Relaxed structures from a DFT study of the P vacancy at the P core of the perfect 60° dislocation in InP (F-43m)

They can include metastable forms and reference structures, such as a clean host or a free molecule. Learned potentials proposed many of the starting structures, and made any amorphous part.

The defect in the dipole's cell (In288P287, charge -3), relaxed in r2SCAN:
575
Lattice="19.6787 -20.5315 -0.9592 23.5939 20.5315 0.4259 0 0 16.707" pbc="T T T"
P 25.726 -0.489 -0.328
P 23.936 -3.869 -0.038
In 19.043 -2.983 -0.038
In 26.349 -2.997 -0.032
P 21.709 -7.274 0.138
In 24.118 -6.429 0.109
P 16.694 -3.871 0.072
P 31.577 -3.56 0.093
P 21.526 -17.549 0.199
In 23.995 -16.707 0.213
P 24.148 -14.129 0.231
P 26.651 -10.721 0.21
In 21.775 -9.836 0.208
In 29.076 -9.816 0.23
P 29.088 -7.204 0.152
In 16.889 -6.413 0.22
In 31.511 -6.205 0.2
P 11.321 -0.624 0.238
In 16.792 -16.697 0.262
P 16.944 -14.139 0.331
In 19.339 -13.258 0.26
In 26.604 -13.32 0.254
P 19.374 -10.698 0.262
In 14.608 -9.844 0.397
P 14.533 -7.311 0.413
In 34.21 -2.826 0.394
P 12.23 -10.705 0.534
In 12.007 -3.072 0.461
P 42.158 -0.48 0.549
In 9.808 -6.584 0.626
In 37.443 0.412 0.6
P 7.403 -7.336 0.739
P 34.973 -0.367 0.725
P 9.755 -4.106 0.802
P 37.993 2.94 0.765
In 5.282 -2.968 0.906
In 35.841 7.302 0.89
P 5.846 -0.478 1.04
In 33.411 4.033 0.969
P 33.434 6.554 1.007
In 1.333 0.447 1.082
In 31.484 0.704 1.097
In 31.012 10.685 1.092
P 31.039 3.242 1.18
In 28.653 7.368 1.195
P 28.609 9.89 1.206
P 9.213 2.529 1.288
P 11.767 6.173 1.293
P 26.311 6.409 1.314
In 14.173 7.177 1.345
P 14.199 9.8 1.271
P 21.484 9.803 1.342
In 16.637 10.659 1.329
In 23.883 10.681 1.305
P 16.717 13.24 1.319
P 23.928 13.234 1.329
In 26.32 14.136 1.279
In 8.449 -0.182 1.38
In 11.742 3.479 1.351
In 26.47 3.857 1.379
P 19.127 6.383 1.396
In 21.531 7.242 1.381
In 19.161 14.089 1.354
P 19.39 16.648 1.407
P 26.479 16.676 1.356
In 21.846 17.539 1.414
P 16.879 2.955 1.473
P 24.115 2.952 1.492
In 19.284 3.817 1.495
P 14.894 -0.505 1.613
In 17.257 0.398 1.684
In 24.522 0.415 1.735
P 22.158 -0.477 1.751
P 29.284 -0.394 1.752
In 22.666 -3.004 2.024
P 20.279 -3.861 2.067
P 27.682 -3.812 2.086
In 15.469 -2.977 2.136
In 30.113 -2.828 2.104
P 25.377 -7.272 2.206
In 20.482 -6.414 2.219
In 27.795 -6.382 2.223
P 17.943 -17.576 2.336
In 20.364 -16.679 2.296
P 20.526 -14.116 2.341
In 22.947 -13.258 2.312
P 22.993 -10.689 2.296
P 30.278 -10.738 2.331
In 25.419 -9.848 2.284
P 18.101 -7.284 2.301
P 32.726 -7.164 2.306
In 15.78 -13.257 2.427
In 18.177 -9.835 2.353
In 35.199 -6.384 2.441
P 15.796 -10.711 2.466
In 13.335 -6.442 2.508
P 13.189 -3.922 2.538
P 35.396 -3.818 2.471
In 37.906 -2.99 2.544
In 11.033 -9.872 2.636
P 38.622 -0.499 2.643
In 41.049 0.421 2.644
P 10.989 -7.359 2.707
In 8.673 -2.72 2.726
In 6.278 -6.409 2.832
P 6.384 -3.901 2.943
In 33.712 0.612 2.9
In 36.881 3.87 2.861
P 34.499 3.083 3.022
P 36.991 6.416 2.955
In 32.245 7.378 3.105
P 2.438 -0.447 3.17
P 32.214 9.896 3.168
In 4.949 0.368 3.251
P 5.502 2.929 3.254
In 8.033 3.666 3.256
In 29.914 4.087 3.258
P 8.129 6.287 3.302
P 29.844 6.602 3.279
In 10.57 7.171 3.338
In 13.002 10.749 3.337
In 27.446 10.734 3.311
P 15.477 6.389 3.449
In 25.127 7.273 3.407
P 17.869 9.815 3.424
P 25.069 9.824 3.388
In 20.289 10.669 3.431
P 20.356 13.231 3.442
P 27.475 13.266 3.351
In 22.773 14.11 3.43
P 13.199 2.89 3.471
P 27.645 3.012 3.485
In 15.609 3.808 3.533
P 22.744 6.389 3.475
In 17.899 7.243 3.474
P 22.988 16.663 3.498
In 25.41 17.581 3.473
P 20.533 2.961 3.606
In 22.916 3.832 3.57
In 13.655 0.337 3.695
P 11.37 -0.676 3.763
P 18.559 -0.457 3.809
In 20.934 0.416 3.811
In 28.071 0.488 3.775
P 25.737 -0.47 3.857
P 23.939 -3.861 4.135
In 19.051 -2.98 4.137
In 26.351 -2.979 4.133
P 16.704 -3.876 4.227
P 31.595 -3.552 4.245
P 21.712 -7.27 4.312
P 29.096 -7.194 4.325
In 24.121 -6.421 4.281
P 21.535 -17.549 4.376
In 16.792 -16.691 4.428
In 24.005 -16.688 4.367
P 24.149 -14.114 4.401
In 19.341 -13.253 4.431
In 26.603 -13.302 4.408
P 19.377 -10.694 4.436
P 26.654 -10.706 4.378
In 21.779 -9.832 4.381
In 29.081 -9.805 4.405
In 16.899 -6.416 4.387
In 31.521 -6.195 4.367
P 16.946 -14.133 4.502
In 14.616 -9.841 4.562
P 14.542 -7.311 4.569
In 11.994 -2.973 4.628
In 34.246 -2.859 4.556
P 12.237 -10.696 4.697
In 9.758 -6.426 4.745
P 42.151 -0.468 4.742
In 37.515 0.418 4.727
P 9.668 -3.899 4.782
P 35.099 -0.42 4.783
P 7.396 -7.297 4.914
P 37.995 2.951 4.929
In 5.338 -2.906 5.028
In 33.437 4.079 5.112
In 35.848 7.313 5.053
P 6.285 -0.548 5.185
P 33.437 6.589 5.179
In 1.334 0.442 5.265
In 31.591 0.753 5.328
P 31.074 3.245 5.305
In 31.023 10.716 5.272
In 9.989 0.529 5.415
P 9.401 2.99 5.397
In 28.667 7.378 5.388
P 14.227 9.863 5.447
P 28.622 9.903 5.395
In 11.92 3.784 5.511
P 11.826 6.368 5.468
P 26.319 6.429 5.499
In 14.246 7.265 5.523
P 21.491 9.811 5.521
In 16.664 10.695 5.508
In 23.89 10.688 5.483
P 23.947 13.242 5.508
P 16.728 13.269 5.498
In 19.173 14.103 5.535
In 26.342 14.147 5.453
P 26.537 16.684 5.537
In 26.463 3.88 5.555
P 19.132 6.393 5.576
In 21.537 7.251 5.56
P 19.397 16.661 5.593
In 21.853 17.549 5.597
P 16.892 2.964 5.661
P 24.118 2.957 5.677
In 19.297 3.829 5.679
P 15.003 -0.525 5.796
P 29.39 -0.382 5.845
P 22.175 -0.469 5.939
In 17.34 0.418 5.882
In 24.542 0.42 5.922
P 20.287 -3.858 6.241
In 22.674 -2.999 6.2
P 27.692 -3.798 6.253
In 15.493 -3.018 6.301
In 30.133 -2.846 6.257
P 25.383 -7.261 6.38
In 20.488 -6.411 6.394
In 27.803 -6.372 6.394
P 17.937 -17.57 6.508
In 20.361 -16.672 6.46
P 20.527 -14.109 6.514
In 22.949 -13.251 6.486
P 22.997 -10.681 6.471
P 30.282 -10.709 6.517
In 18.184 -9.831 6.528
In 25.423 -9.838 6.458
P 18.106 -7.281 6.474
P 32.729 -7.151 6.483
In 15.791 -13.246 6.6
P 15.801 -10.702 6.637
In 35.203 -6.377 6.625
In 13.334 -6.462 6.656
P 13.187 -3.936 6.655
P 35.393 -3.809 6.665
In 37.903 -2.98 6.722
In 11.023 -9.843 6.773
P 10.96 -7.318 6.802
P 38.583 -0.481 6.84
In 41.025 0.427 6.834
In 33.921 0.613 6.853
In 6.282 -6.412 7.028
In 8.76 -3.109 7.005
In 36.902 3.895 7.027
P 6.361 -3.881 7.124
P 37.001 6.435 7.122
In 5.073 0.369 7.208
P 34.524 3.106 7.166
P 2.532 -0.446 7.313
In 32.253 7.377 7.287
P 32.213 9.896 7.344
P 5.537 2.942 7.391
In 29.939 4.018 7.418
In 8.036 3.757 7.469
P 8.13 6.355 7.469
P 29.868 6.545 7.453
In 27.45 10.74 7.495
In 13.009 10.763 7.522
P 27.479 13.275 7.539
P 9.646 -0.709 7.567
P 13.171 2.851 7.621
P 15.472 6.374 7.629
In 10.577 7.209 7.55
In 25.127 7.28 7.59
P 17.87 9.811 7.601
P 25.073 9.832 7.57
In 20.29 10.668 7.61
P 20.365 13.232 7.618
In 22.783 14.114 7.604
In 25.443 17.591 7.631
P 27.65 3.013 7.654
In 15.588 3.783 7.72
P 22.745 6.395 7.655
In 17.894 7.236 7.657
P 23.015 16.667 7.67
In 13.621 0.258 7.76
P 20.538 2.963 7.789
In 22.919 3.839 7.751
In 28.174 0.511 7.902
P 18.583 -0.459 8.01
P 25.826 -0.455 8.023
In 20.953 0.419 8.001
P 23.951 -3.855 8.312
In 19.056 -2.987 8.312
In 26.364 -2.98 8.308
P 16.707 -3.887 8.408
P 31.576 -3.56 8.428
P 21.542 -17.542 8.536
In 24.012 -16.698 8.514
P 21.718 -7.265 8.49
P 29.092 -7.187 8.505
In 24.13 -6.42 8.46
In 31.519 -6.205 8.547
In 16.793 -16.686 8.601
P 24.153 -14.119 8.568
In 26.597 -13.281 8.592
In 19.343 -13.25 8.607
P 19.38 -10.69 8.613
P 26.651 -10.69 8.559
In 21.783 -9.828 8.559
In 29.08 -9.796 8.592
In 16.897 -6.428 8.561
P 16.946 -14.127 8.679
In 14.61 -9.846 8.732
P 14.532 -7.313 8.733
In 34.203 -2.865 8.736
P 11.508 -0.688 8.743
P 12.223 -10.689 8.842
In 12.086 -3.15 8.821
P 42.189 -0.474 8.89
In 37.433 0.438 8.906
In 9.812 -6.595 8.956
P 34.956 -0.381 8.954
P 7.403 -7.329 9.095
P 9.779 -4.103 9.074
P 37.987 2.96 9.105
In 5.368 -2.941 9.247
In 35.843 7.316 9.216
In 33.456 4.035 9.284
P 6.055 -0.444 9.432
In 1.377 0.449 9.388
P 33.439 6.553 9.352
In 8.551 0.429 9.542
P 31.09 3.199 9.512
In 31.014 10.686 9.452
P 9.239 2.918 9.593
P 11.787 6.259 9.642
In 28.674 7.341 9.552
P 14.211 9.829 9.623
P 28.618 9.87 9.567
In 26.341 14.161 9.636
In 11.822 3.614 9.683
In 26.474 3.865 9.746
P 26.319 6.414 9.674
In 14.2 7.215 9.697
In 21.531 7.25 9.739
P 21.488 9.812 9.7
In 16.65 10.672 9.683
In 23.888 10.693 9.662
P 23.948 13.249 9.689
P 16.727 13.251 9.672
In 19.172 14.097 9.707
P 26.543 16.706 9.72
P 16.88 2.954 9.842
P 19.127 6.388 9.757
P 19.403 16.656 9.761
In 21.862 17.546 9.76
P 14.964 -0.552 9.932
P 24.125 2.951 9.851
In 19.286 3.822 9.856
P 22.203 -0.468 10.114
P 29.339 -0.421 10.074
In 17.301 0.406 10.051
In 24.576 0.418 10.08
P 20.289 -3.858 10.42
P 27.689 -3.808 10.438
In 22.677 -3.001 10.377
In 31.451 0.846 10.38
In 15.508 -3.024 10.491
In 30.137 -2.888 10.468
In 20.368 -16.671 10.629
P 22.996 -10.685 10.649
P 25.381 -7.27 10.565
In 20.487 -6.412 10.572
In 27.8 -6.383 10.58
P 17.943 -17.568 10.676
P 20.53 -14.109 10.689
In 22.954 -13.255 10.659
P 30.279 -10.731 10.692
In 25.425 -9.85 10.651
In 18.182 -9.831 10.705
P 18.103 -7.281 10.652
P 32.725 -7.163 10.66
In 15.794 -13.239 10.778
P 15.796 -10.696 10.813
In 35.199 -6.389 10.793
P 35.391 -3.817 10.822
In 13.362 -6.509 10.861
P 13.234 -3.993 10.893
In 37.903 -2.987 10.888
In 11.041 -9.917 10.967
P 11.005 -7.407 11.021
P 38.592 -0.486 10.964
In 41.035 0.43 10.961
In 6.284 -6.444 11.206
In 8.775 -3.178 11.22
In 34.075 0.658 11.15
In 36.933 3.92 11.213
P 6.372 -3.91 11.324
P 36.999 6.456 11.297
P 34.549 3.152 11.373
P 2.446 -0.431 11.505
In 4.916 0.451 11.515
In 32.259 7.353 11.462
P 32.215 9.87 11.52
P 9.528 -0.741 11.624
P 5.491 2.983 11.589
In 29.95 4.024 11.639
P 29.867 6.541 11.634
In 7.996 3.794 11.678
P 8.112 6.375 11.661
In 10.576 7.179 11.721
P 25.067 9.822 11.743
In 13.004 10.747 11.698
In 27.444 10.729 11.66
P 27.475 13.265 11.71
P 13.149 2.829 11.796
P 27.661 2.994 11.839
P 15.456 6.363 11.803
P 22.741 6.387 11.829
In 17.879 7.229 11.833
In 25.123 7.27 11.764
P 17.86 9.805 11.78
In 20.281 10.665 11.787
P 20.355 13.229 11.797
In 22.773 14.112 11.782
P 23 16.668 11.847
In 25.424 17.587 11.816
In 13.558 0.241 11.88
In 15.562 3.775 11.894
In 22.913 3.83 11.924
P 20.529 2.958 11.963
P 18.562 -0.464 12.174
P 25.786 -0.476 12.213
In 20.937 0.414 12.162
In 28.121 0.48 12.152
P 23.942 -3.863 12.492
In 19.058 -2.987 12.493
In 26.357 -2.995 12.496
In 24.121 -6.426 12.639
P 16.715 -3.889 12.599
P 31.581 -3.574 12.624
P 21.519 -17.54 12.72
In 23.984 -16.672 12.722
In 21.779 -9.836 12.738
P 21.711 -7.272 12.668
P 29.09 -7.207 12.685
In 16.901 -6.429 12.746
In 31.517 -6.223 12.731
In 16.809 -16.687 12.782
P 24.144 -14.105 12.758
In 19.346 -13.253 12.786
In 26.606 -13.32 12.816
P 19.374 -10.692 12.792
P 26.652 -10.719 12.752
In 29.079 -9.822 12.774
P 11.396 -0.648 12.809
P 16.948 -14.127 12.856
In 14.613 -9.864 12.924
P 14.547 -7.334 12.942
In 34.22 -2.906 12.915
P 12.231 -10.718 13.049
In 12.05 -3.102 12.99
In 9.821 -6.643 13.139
P 35.125 -0.464 13.134
P 42.11 -0.465 13.068
In 37.56 0.428 13.085
P 7.403 -7.346 13.274
P 9.794 -4.16 13.27
P 38.006 2.966 13.287
In 5.349 -2.952 13.438
In 35.842 7.291 13.413
In 33.415 4.027 13.495
P 33.432 6.544 13.538
P 6.005 -0.46 13.615
In 1.281 0.463 13.578
In 31.013 10.67 13.626
In 8.531 0.348 13.686
P 31.074 3.133 13.722
In 28.658 7.354 13.723
P 28.61 9.878 13.735
P 9.216 2.859 13.756
P 11.775 6.231 13.819
P 26.314 6.404 13.846
P 14.203 9.816 13.801
In 23.882 10.684 13.836
In 26.335 14.148 13.811
In 11.791 3.577 13.86
In 26.474 3.853 13.928
P 19.118 6.378 13.93
In 14.185 7.199 13.875
In 21.524 7.24 13.913
P 21.482 9.803 13.874
In 16.639 10.669 13.861
P 23.941 13.241 13.862
P 16.712 13.252 13.852
In 19.157 14.093 13.884
P 19.382 16.655 13.937
P 26.529 16.694 13.893
In 21.836 17.546 13.935
P 16.859 2.947 14.015
P 24.119 2.95 14.022
In 19.269 3.812 14.03
P 14.917 -0.552 14.091
In 17.262 0.395 14.214
P 22.164 -0.478 14.283
P 29.334 -0.421 14.284
In 24.53 0.414 14.258
P 20.283 -3.862 14.602
P 27.682 -3.817 14.618
In 22.67 -3.005 14.557
In 31.516 0.745 14.623
P 25.375 -7.273 14.74
In 15.486 -3.013 14.665
In 30.125 -2.879 14.656
In 20.36 -16.677 14.824
P 22.991 -10.69 14.83
In 25.418 -9.85 14.825
P 18.1 -7.28 14.84
P 32.719 -7.174 14.846
In 20.484 -6.415 14.752
In 27.795 -6.39 14.756
P 17.937 -17.573 14.867
P 20.523 -14.114 14.872
In 22.946 -13.26 14.854
P 30.275 -10.764 14.872
In 18.18 -9.831 14.887
In 15.796 -13.247 14.961
P 15.798 -10.704 15.005
In 13.345 -6.478 15.038
In 35.19 -6.388 14.982
P 35.381 -3.813 15.028
P 13.205 -3.959 15.066
In 37.896 -2.985 15.074
In 11.041 -9.909 15.161
P 11.001 -7.401 15.227
P 38.577 -0.485 15.207
In 41.021 0.425 15.187
In 34.17 0.622 15.251
In 6.277 -6.441 15.379
In 8.784 -3.215 15.396
In 36.927 3.906 15.403
P 6.362 -3.916 15.506
P 37.003 6.442 15.489
P 34.546 3.135 15.554
In 32.249 7.358 15.644
P 2.381 -0.441 15.658
In 4.831 0.454 15.666
P 32.216 9.874 15.699
P 9.44 -0.764 15.791
P 5.473 2.962 15.768
In 29.935 4.064 15.794
P 29.849 6.576 15.801
In 27.439 10.729 15.835
In 8.024 3.615 15.92
P 8.123 6.253 15.865
In 10.563 7.134 15.906
In 25.123 7.267 15.936
P 25.064 9.819 15.917
In 12.995 10.733 15.877
P 27.469 13.262 15.885
P 13.132 2.817 15.981
P 27.661 2.982 16.013
P 15.45 6.356 15.98
P 22.74 6.384 16.002
In 17.874 7.222 16.009
P 17.856 9.797 15.954
In 20.277 10.658 15.962
P 20.347 13.222 15.968
In 22.763 14.104 15.954
P 22.976 16.659 16.014
In 25.393 17.577 15.983
In 13.531 0.23 16.073
P 20.528 2.956 16.132
In 15.545 3.768 16.073
In 22.911 3.827 16.098
P 18.54 -0.462 16.343
In 20.917 0.411 16.338
In 28.061 0.445 16.334
